Simulation summary

compound	space group	system	functional	remark	result
InGaAlSb3(100) slab	Imm2	thickness t = 8.9 Å	PBE+D3	-	calculated lowest direct bandgap 0.741 eV
NbWGe2Si2(010) slab	Cm	thickness t = 8.2 Å	rev-vdW-DF2	doubtful: it includes the strain energy of another functional's geometry	surface formation energy 2.4 J/m2
InScO3	C2/m	-	DFT-PBE	-	calculated VBM–CBM gap 2.6 eV
Ti3CN2	P-3m1	Cl substituting for N, 1 of 8 replaced	DFT (LDA)	-	DOS near EF (about ±0.4 eV) 0.389 states/eV per atom
luzonite Al0.25Ga0.75As	-	-	DFT-HSE06	doubtful: it includes the strain energy of another functional's geometry	energy relative to the composition-weighted average of AlAs and GaAs in their F-43m forms 2.026 meV/atom
δ-Pd2Al3	-	neutral Pd monovacancy, supercell size: 30 atoms	DFT-PBE	-	DOS near EF (about ±0.4 eV) 0.279 states/eV per atom
WMoN2	Imm2	(100) surface, 7.1 Å film	DFT-PBEsol	-	vacuum work function 4.5 eV
β-tin-type InSb	I-4m2	(100) surface, 9.0 Å film	DFT-PBE	doubtful	density of states at the Fermi level 0.432 states/eV per atom
PbSiC2	P3m1	neutral Pb monovacancy (site 1 of 2), relative to the pure elements, supercell of 32 atoms	DFT-PBE	doubtful: it includes the strain energy of another functional's geometry	E_f -4.5 eV
cristobalite-type GeO2(001) slab	P41212	thickness t = 5.5 Å	PW91	doubtful: it includes the strain energy of another functional's geometry	surface formation energy 1.4 J/m2
HfZrO4	P-4m2	neutral Zr vacancy, 24-atom cell, from the pure elements	DFT-PBE	-	E_f 15.9 eV
InCo(110) slab	Pm-3m	thickness t = 13.0 Å	DFT-PBEsol	-	net spin moment 0.0 μ_B/atom
Ta2TiC3(001) slab	Immm	thickness t = 4.7 Å	DFT (LDA)	doubtful: it includes the strain energy of another functional's geometry	surface formation energy 4.4 J/m2
ordered In0.5Ga1.5NAs	Fmm2	-	PET-OMat-S (machine-learned potential)	-	E_f -0.1 eV atom⁻¹
TiZrPTe2	-	neutral Ti monovacancy in a sheet, supercell size: 35 atoms	DFT-PBEsol	-	DOS near EF (about ±0.4 eV) 0.529 states/eV per atom
cubic SrTiO3	Pm-3m	neutral Sr vacancy, 40-atom cell, from the pure elements	DFT-PBE	-	E_f 8.3 eV
Al2Ga2P3As	Cm	-	DFT-r2SCAN	-	cell volume per atom 21 Å³ per atom
MoPt2-type VPt2(001) slab	Immm	thickness t = 8.4 Å	DFT-PBE	-	DOS near EF (about ±0.2 eV) 1.297 states/eV per atom
ordered InP0.6Sb0.4	Imm2	-	PET-OMAD-S (machine-learned potential)	-	θD from the mean sound velocity 232.0 K
GaAl5N6	P3m1	neutral Al antisite on the Ga site, supercell size: 48 atoms	HSE06@PBE	-	calculated largest energy gap near the Fermi level 4.313 eV; calculated energy gap between occupied and unoccupied states 4.313 eV
MgZnSiO4	C2/m	-	rigid-ion Morse (force field)	-	bulk modulus B 116 GPa
ZrTiGe2Si2	F222	(110) surface, 4.4 Å film	DFT-r2SCAN	-	vacuum work function 4.3 eV
RuNiSi2(010) slab	Pmn21	thickness t = 16.4 Å	SevenNet-0 (machine-learned potential)	-	surface formation energy 1.8 J/m2
Ga3PAs2	P3m1	neutral P monovacancy (site 2 of 2), relative to the pure elements, supercell of 36 atoms	PET-OMat-S (machine-learned potential)	-	E_f 3.2 eV